Calculated properties

formula  theory  computed band gap [eV]  experimental value
NiAs-type barium oxide  DD-r²SCANH with spin-orbit coupling  4.66  BaO (Fm-3m): band gap = 4.2 eV (single crystal)